initially bare Au(111), after adsorbing 4.6 O per nm², 0.87 nm² cell | RPBE//r²SCAN+rVV10 (remark: a rebuilt layer, which a real surface needn't reach; r2SCAN+rVV10 missed its lab check on level shifts) | work function: 5.51 eV | work function change upon surface modification: 0.52 eV